First-principles data

crystal  symmetry  case  functional  remark  result
2H-WSe$_{2}$  P6$_{3}$/mmc  missing Se atom next to a Re atom occupying a W lattice site, 2H polytype, at the measured lattice, charge +1, atom: Se with 1 Re at 2.50 Å and 2 W at 2.52 to 2.53 Å, 2.5 Å from the defect  r²SCAN  -  Se Bader charge q (ground state) -0.42 e; Bader charge difference Δq of Se (defective minus pristine crystal) 0.12 e
h-BN  P6$_{3}$/mmc  missing B atom next to N on the B site, experimental lattice parameters, charge state 0, Cs symmetry  RPBE  -  d$_{min}$(N–N) at the defect 1.246 Å
a single Mo adatom on Rh(111) with a quarter monolayer of N  -  -  transition-state theory on PBEsol  not checked against measurements; the search for paths was incomplete; the added element's arrangement is assumed  Γ$_{hop}$ per path in the easiest direction at 25 °C 8.1e-06 s⁻¹; Γ$_{hop}$ per path in the easiest direction at 100 °C 0.032 s⁻¹; Γ$_{hop}$ per path in the easiest direction at 250 °C 410 s⁻¹; Γ$_{hop}$ per path in the easiest direction at 400 °C 77000 s⁻¹
NH$_{2}$/NH-terminated β-Si$_{3}$N$_{4}$(0001) (6.0 and 6.0 nm⁻², respectively)  -  reaction N-SiHCl2* + H → N-SiCl2* + H2 (hydrogen abstraction by a radical; following N-H* + SiHCl3 → N-SiHCl2* + HCl; the grafted Si is bonded to one NH of the surface), cell area 1.50 nm²  HSE06-D3(BJ)//r2SCAN+rVV10  not checked against measurements; no saddle was found  overall E$_{a}$ (max. rise from any state to a later state, incl. desorption) 0.07 eV
a-In–Ga–Zn–O with cation ratio In:Ga:Zn = 1:1:4  -  O atom (bonded to 1 Ga and 2 Zn at 1.83 to 1.96 Å) (the lower in coupling of 2 such), melt-quench model no. 5, without defects  r²SCAN  such values missed their lab check; a learned potential made the glass  C_Q (e²qQ/h) of ¹⁷O 4.74 MHz; EFG tensor asymmetry 0.21
hydroxylated m-HfO$_{2}$(-111) slab with 2.3 singly coordinated and 2.3 bridge-bonded OH groups per nm² of surface  -  Ga atom (in C2H6GaO; bonded to O and C, and to 2 O of the surface) of the adsorbed product of the step O-GaEt2* + H2O → O-GaEt(OH)* + C2H6 (earlier: GaEt3 binds at O-H and loses Et as C2H6), surface concentration Γ = 0.76 nm⁻²  r2SCAN ΔSCF on r2SCAN+rVV10 geometries  not checked against measurements; the product may have lower forms  Ga 2p3/2 chemical shift relative to Ga bonded to 3 C in gaseous triethylgallium -0.07 eV; initial-state part of the Ga 2p3/2 shift (relative to Ga bonded to 3 C in gaseous GaEt3) 0.50 eV; final-state (screening) part of the Ga 2p3/2 shift (relative to Ga bonded to 3 C in gaseous GaEt3) -0.57 eV
Si–Si bond scission by HF$_{2}$⁻ in water for the silicon model cluster Si(OH)$_{3}$–SiH$_{3}$  -  extra explicit waters: 6, etchant: 1 M, mechanism: associative  r2SCAN-D4/SMD//B3LYP-D4  this method missed its lab check  relative Gibbs energy of the intermediate adduct (25 °C, separated reactants taken as zero) 30.0 kJ mol⁻¹
a shorted capacitor of wurtzite Al0.67Sc0.33N (0001) between Ru(0001) electrodes  -  10 cation planes thick, ordered alloy with zigzag chains of the rarer cation, hcp Ru strained to fit the film, abrupt single-domain model, planes counted from the interface that the polarization points away from  r2SCAN+rVV10  not checked against measurements  cation–anion polar displacement along the film normal in cation plane 7 0.51 Å; cation–anion polar displacement along the film normal in cation plane 8 0.51 Å; cation–anion polar displacement along the film normal in cation plane 9 0.50 Å; cation–anion polar displacement along the film normal in cation plane 10 0.55 Å